Relaxed structures from a DFT study of interstitial Ti in HfZrO4 (P21)

They can include metastable forms and reference structures, such as a clean host or a free molecule. Learned potentials proposed many of the starting structures, and made any amorphous part.

A periodic cell (Hf16O64TiZr16), relaxed in DD-RSH-CAM with forces of up to 0.17 eV/Å left:
97
Lattice="-0.0046 0 10.5321 10.0993 0 5.2652 -0.0023 10.1551 5.266" pbc="T T T"
O 2.278 0.892 1.915
Zr 1.062 2.556 2.521
O 2.541 3.583 3.626
O 5.132 1.241 3.727
O 0.143 1.243 3.849
O 0.15 6.337 3.794
O 0.05 3.822 4.126
O 2.784 0.814 4.494
Hf 3.818 2.494 5.184
Hf 1.238 5.015 5.394
O 7.229 3.268 5.953
O 2.211 3.324 6.117
O 2.321 8.501 6.083
O 4.9 1.232 6.433
O 4.892 6.315 6.43
O 9.918 1.255 6.467
O 4.888 3.792 6.694
O 7.258 0.725 7.147
O 2.224 5.847 7.148
O 7.231 5.778 7.132
O 2.23 0.788 7.154
Zr 6.252 2.52 7.716
Zr 6.288 7.542 7.735
Zr 1.184 7.578 7.731
Zr 1.179 2.542 7.777
Zr 3.87 5.074 8.05
Zr 3.888 9.959 8.031
Zr 8.892 5.069 8.063
O 7.903 3.253 8.593
O 7.928 8.354 8.621
O 2.831 3.335 8.68
O 2.82 8.3 8.686
O 5.216 1.248 9.054
O 0.153 1.251 9.123
O 0.175 6.325 9.084
O 5.207 6.327 9.085
O 5.264 3.801 9.3
O 0.203 3.782 9.38
O 5.218 8.842 9.361
O 0.174 8.869 9.354
O 7.883 0.737 9.78
O 2.825 0.793 9.78
O 2.849 5.819 9.814
O 7.855 5.859 9.765
Hf 3.913 2.521 10.293
Hf 8.911 2.494 10.38
Hf 3.861 7.574 10.394
Hf 8.939 7.583 10.366
Hf 1.211 0.013 10.73
Hf 6.233 5.049 10.695
Hf 1.207 5.056 10.727
Hf 1.187 10.143 10.699
Hf 6.238 10.122 10.686
O 7.306 3.315 11.246
O 2.245 8.425 11.288
O 7.291 8.389 11.253
O 2.329 3.367 11.445
O 4.93 1.237 11.684
O 9.948 1.259 11.735
O 4.91 6.334 11.715
O 9.976 6.329 11.676
O 4.93 3.77 11.942
O 9.944 3.792 12.004
O 4.907 8.861 11.976
O 9.973 8.871 11.976
O 7.325 0.711 12.38
O 7.291 5.845 12.406
O 2.211 5.924 12.396
Ti 3.744 2.422 13.012
Zr 6.367 2.457 12.97
Zr 1.196 7.622 13.017
Zr 6.258 7.593 12.995
Zr 3.818 5.123 13.341
Zr 8.928 5.071 13.321
Zr 3.862 10.135 13.309
Zr 8.904 10.122 13.322
O 7.922 3.345 13.931
O 7.917 8.346 13.881
O 2.851 8.406 13.918
O 5.239 6.323 14.368
O 5.069 3.738 14.534
O 0.191 8.882 14.649
O 5.239 8.87 14.601
O 7.835 0.801 15.012
O 7.885 5.827 15.065
O 2.802 5.982 15.067
Hf 8.911 2.527 15.631
Hf 3.891 7.625 15.64
Hf 8.933 7.577 15.625
Hf 6.206 5.027 15.914
Hf 6.259 10.103 15.95
O 7.295 8.343 16.517
O 9.936 6.338 16.975
O 9.91 3.816 17.215
O 4.969 8.821 17.225
O 9.957 8.877 17.25
Zr 8.948 10.123 18.603

A periodic cell (Hf16O64TiZr16, charge +1, net moment 3 μB), relaxed in DD-RSH-CAM with forces of up to 0.12 eV/Å left:
97
Lattice="-0.0046 0 10.5321 10.0993 0 5.2652 -0.0023 10.1551 5.266" pbc="T T T"
O 2.18 0.761 1.896
Zr 1.014 2.529 2.523
O 2.707 3.478 3.442
O 4.941 1.405 3.514
O 0.152 6.329 3.831
O 0.116 1.233 3.86
O 0.104 3.81 4.097
O 2.781 0.746 4.536
O 2.827 5.912 4.565
Hf 3.847 2.521 5.114
Hf 1.196 5.046 5.423
O 2.173 3.288 5.978
O 7.262 3.314 5.973
O 2.263 8.456 6.067
O 4.936 1.234 6.284
O 9.883 1.256 6.452
O 4.875 6.344 6.479
O 4.863 3.789 6.696
O 2.191 0.782 7.141
O 7.266 0.724 7.151
O 2.197 5.841 7.159
O 7.242 5.834 7.178
Zr 1.141 2.534 7.717
Zr 6.259 2.529 7.67
Zr 1.15 7.582 7.736
Zr 6.263 7.595 7.755
Zr 3.878 5.116 8.036
Zr 8.891 5.067 8.064
Zr 3.783 9.93 8.101
O 2.806 3.353 8.534
O 7.905 3.268 8.595
O 2.807 8.239 8.712
O 7.88 8.398 8.675
O 5.146 1.246 8.881
O 0.115 1.255 9.098
O 0.177 6.329 9.108
O 5.222 6.367 9.125
O 0.191 3.793 9.346
O 5.264 3.821 9.282
O 0.166 8.862 9.354
O 5.18 8.907 9.39
O 2.781 0.749 9.707
O 7.848 0.774 9.772
O 2.875 5.783 9.83
O 7.869 5.84 9.802
Hf 3.873 2.482 10.049
Hf 8.891 2.517 10.361
Hf 3.86 7.558 10.426
Hf 8.938 7.581 10.368
Hf 1.169 0.001 10.697
Hf 1.214 5.035 10.717
Hf 6.225 5.061 10.713
Hf 1.161 10.138 10.711
Hf 6.302 10.061 10.731
O 7.268 3.318 11.25
O 2.257 3.248 11.266
O 2.242 8.414 11.319
O 7.299 8.359 11.299
O 4.943 1.293 11.472
O 9.902 1.259 11.726
O 9.942 6.336 11.72
O 4.897 6.33 11.762
O 4.909 3.809 12.047
O 9.918 3.805 11.972
O 4.92 8.836 11.993
O 9.937 8.87 11.965
O 7.266 0.748 12.404
O 7.264 5.83 12.441
O 2.222 5.857 12.425
Ti 3.572 2.304 12.585
Zr 6.368 2.513 12.99
Zr 1.182 7.589 13.016
Zr 6.261 7.59 13.041
Zr 3.81 10.078 13.244
Zr 8.931 5.088 13.335
Zr 8.898 10.117 13.334
Zr 3.879 5.154 13.391
O 7.929 3.337 13.905
O 2.845 8.348 13.92
O 7.902 8.366 13.924
O 5.239 6.37 14.412
O 0.168 8.872 14.625
O 5.204 8.888 14.621
O 5.176 3.835 14.653
O 7.776 0.845 14.997
O 7.888 5.841 15.076
Hf 8.916 2.544 15.623
Hf 3.865 7.636 15.665
Hf 8.929 7.581 15.654
Hf 6.25 10.105 15.932
Hf 6.218 5.07 15.963
O 7.283 8.368 16.554
O 9.949 6.333 16.992
O 9.905 3.82 17.203
O 4.918 8.863 17.256
O 9.934 8.865 17.255
Zr 8.911 10.134 18.587
